ZrIn2Ga [I4/mmm]
functional: OFR2
ΔE_f: -0.38 eV atom⁻¹

SrPb3Ga4O10 [P1]
functional: MS-B86bl
CBM effective mass: 0.40 m0

KYO2 [P6_3/mmc]
functional: SevenNet-0 (machine-learned potential)
ΔE_f: -2.78 eV atom⁻¹

MgAl2Se4 [P-42m]
functional: PET-OMAD-S (machine-learned potential)
ΔE_f: -0.93 eV atom⁻¹

Y3AlN [Pm-3m]
functional: HSE06
remark: doubtful: it includes the strain energy of another functional's geometry
ΔE_f: -1.06 eV atom⁻¹

Sr2Mo4Si3GeC2 [I4mm]
functional: rev-vdW-DF2
remark: doubtful: it includes the strain energy of another functional's geometry
mixing enthalpy with respect to P4/mmm SrMo2Si2C and P4/mmm SrMo2Ge2C: -0.981 meV per atom

RbTlInNbTe4 [I222], using the CsTlInNbTe4 cell parameters
functional: PBEsol
remark: doubtful
average ε_∞: 9.492
zero-frequency electronic refractive index (directional average): 3.081

Ni2Co3Pd [P-6m2], (11-20) biaxial strain, ε = -1.5%
functional: r2SCAN
cell parameter a: 2.529 Å
lattice parameter c: 12.10 Å
density: 9.773 g/cc
average nearest-neighbor distance: 2.446 Å
shortest Co–X distance (X in the first shell): 2.429 Å
maximum first-shell bond length around cobalt: 2.623 Å

MnCr3Al2B4 [Cm]
functional: r2SCAN
atomic volume: 9.2 A^3/atom

YAg2 [I4/mmm]
functional: PBEsol
lowest optical phonon frequency at Γ (imaginary shown as negative): 108.8 cm^-1
ρ_ph(300 K) in the ab plane: 10.24 micro-ohm cm
phonon-induced electrical resistivity in the c direction at 300 K: 11.56 micro-ohm cm
electron-phonon coupling constant λ: 0.181
mean free path l_e of conduction electrons at 300 K: 16.04 nm

wurtzite MgTe, +4.5% [11-20]/[1-100] shear strain
functional: r2SCAN
static ε_r: 7.3
measured: unstrained MgTe (β, wurtzite, P63mc): static permittivity = 6.1

Ti4CoP [I422]
functional: PET-OMat-S (machine-learned potential)
lowest optical phonon frequency at Γ (imaginary shown as negative): 92.37 cm^-1

Sr2CdSb2 [Cmc2_1]
functional: mBEEF
ΔE_f: -0.95 eV atom⁻¹

BaCa [P63/mmc]
functional: r2SCAN
(ρλ)_ab: 35.11 10⁻¹⁶ Ω m²
ρλ along the c-axis: 39.58 10⁻¹⁶ Ω m²

SnPb5S2Se4 [C2/m]
functional: SOGGA
remark: doubtful: the cell and its end members may not have kept one structure
mixing enthalpy with respect to Immm Pb3SSe2 and Immm Sn3SSe2: 3.950 meV per atom

Hf2TiN2 [C2/m]
functional: r2SCAN
calculated electronic band gap: 0.00 eV

LiSrP [P-6m2], (11-20) biaxial strain, ε = +1.2%
functional: r2SCAN
atomic volume: 23.0 A^3/atom

SrMg2Sb2 [I4/mmm]
functional: HSE06
optical absorption threshold at 10 per micron: 2.112 eV
R(589 nm): 39.71 %
refractive index at 589 nm: 4.358
optical constant k at λ = 589 nm: 0.452
refractive index at 193 nm: 0.974
optical constant k at λ = 193 nm: 2.086

HgCd3ZnTe5 [R3m]
functional: PBEsol
remark: doubtful: the gap is so narrow that the bands may be inverted
CBM effective mass: 0.03 m0

CaFeS2O8 [C2/m]
functional: MACE-MPA-0 (machine-learned potential)
lowest optical phonon frequency at Γ (imaginary shown as negative): 55.49 cm^-1

ZrTi2N3 [P4/mmm]
functional: PET-OMat-S (machine-learned potential)
ΔE_f: -1.74 eV atom⁻¹

SrK2SiS3Se [P1]
functional: r2SCAN
ΔE_f: -1.52 eV atom⁻¹

Ti4AuGaC2 [P-6m2]
functional: HISS
atomic volume: 13.4 A^3/atom

MgAgGaSe2S [P1]
functional: PBEsol
ΔE_f: -0.71 eV atom⁻¹

NbWSi [Pnma], using the HfWSi cell parameters
functional: PET-OMat-S (machine-learned potential)
remark: without LO-TO splitting
highest phonon wavenumber at q = 0 (without LO–TO splitting): 401 cm^-1

ordered Mg0.5Cd0.5Ge2 [P2/m]
functional: PBEsol
atomic volume: 21.4 A^3/atom

Ti3RuZn4 [P4/mmm]
functional: LDA (VWN)
average DOS within approximately ±0.2 eV of the Fermi level: 0.900 states/eV per atom

ZrWSn2S8 [C2/m]
functional: PBEsol
atomic volume: 22.8 A^3/atom

Hg3Be3Se4Te2 [P3m1]
functional: PET-MAD-S 1.6 (machine-learned potential)
Hill shear modulus: 21.66 GPa
VRH Young's modulus: 56.93 GPa
c11: 71.60 GPa
c12: 33.20 GPa
c13: 36.21 GPa
c33: 117.8 GPa

SrCaAu2Ga2 [P-3m1], +1.5% strain along the [1-100] axis, no transverse cell relaxation
functional: r2SCAN
average DOS within approximately ±0.2 eV of the Fermi level: 0.496 states/eV per atom
total energy per atom referenced to zero strain: 2.065 meV per atom
σ_uniaxial (tensile > 0): 1.907 GPa

FeSi4 [Fmmm]
functional: HSE12
atomic volume: 13.8 A^3/atom

MgSe2 [R-3m], +1.2% biaxial strain in the (0001) plane
functional: HSE06
lattice strain Δd/d_0 of the (0001) planes: -0.474 %